CaHf4Zn5 [P4/mmm]
functional: DFT-r2SCAN
density of states within about 0.2 eV of the Fermi energy: 0.345 states/eV per atom

(11-20)-oriented CdInSbS surface [R3m], 8.8 Å slab
functional: DFT-r2SCAN
conduction band minimum below the vacuum level: 3.8 eV

Ba4BiI5 [Immm], neutral missing Ba atom (v_Ba) (7-fold site), 30 atoms per supercell
functional: DFT-HSE06
calculated largest spacing between adjacent energy levels near the Fermi level: 0.963 eV
calculated HOMO-LUMO energy gap ΔE_HL: 0.000 eV
cell spin magnetic moment: 2 Bohr magnetons
largest atomic spin magnetic moment: 0.586 Bohr magnetons

TiAu8 [I4/mmm], Pd substituting for Au (next to 11 Au and 1 Ti), 1 in 24
functional: DFT (LDA)
density of states within about 0.4 eV of the Fermi energy: 0.709 states/eV per atom

(100)-oriented perovskite rubidium copper trifluoride surface [I4/mcm], 5.9 Å slab
functional: r2SCAN+SOC
WF: 6.0 eV

lithium sodium carbonate (NaLiCO3) [P-62m], Cl at the O position (Cl_O) (5-fold site), 1 of 18 replaced
functional: PBEsol+D3
remark: doubtful: it includes the strain energy of another functional's geometry
substitutional energy: 3.8 eV

vanadium dioxide (VO2) [P-1]
functional: DFT-PBEsol
density of states within about 0.4 eV of the Fermi energy: 0.450 states/eV per atom
spin polarisation in the vicinity of the Fermi level: 79.62 %
largest atomic spin magnetic moment: 1.242 Bohr magnetons

Ba4Si2SeS7 [P1]
functional: DFT-PBEsol
electron effective mass m*: 0.77 m₀

(11-20)-oriented Rb2NaIrCl6 surface [P-3m1], 10.5 Å slab
functional: BLYP
calculated band gap: 1.7 eV

Hf4FePt [P4/mcc], Al substituting for Fe, 1 in 4
functional: DFT-PBEsol
substitutional energy: 0.5 eV

Rh5PtAl6 [Cmmm], neutral missing Al atom (v_Al) (next to 6 Al, 1 Pt and 7 Rh), 36 atoms per supercell, pure elements as reference
functional: vdW-DF
remark: doubtful: it includes the strain energy of another functional's geometry
ΔE_f: 1.5 eV

MnFe4Pt4Ni [P4mm], Ru at the Fe position (Ru_Fe) (site 2 of 4), 25% Ru doping
functional: MS-B86bl
remark: not the ground state
density of states within about 0.4 eV of the Fermi energy: 0.831 states/eV per atom
spin polarisation in the vicinity of the Fermi level: -31.80 %
cell spin magnetic moment: 14.56 Bohr magnetons
largest atomic spin magnetic moment: 3.760 Bohr magnetons